HSE06 gives Cd₂HgZnTe₂SeS (space group Pmm2, no. 25) a ΔEf of -0.57 eV/atom.
HSE06 gives ZrMoNiSi₃ (space group Amm2, no. 38) a ΔEf of -0.47 eV/atom.
r²SCAN+SOC predicts that YZrCu₂Al₂ (space group P6̄m2, no. 187) has a ΔEf of -0.45 eV/atom.
SevenNet-0+D3(BJ) (machine-learned potential) gives Ba₂CN₂BrCl (space group Cm, no. 8) a ΔEf of -1.70 eV/atom.